DFT results

According to r2SCAN+D3(BJ), CdHgSe3Zn [Cm] has a formation enthalpy of -0.57 eV per atom.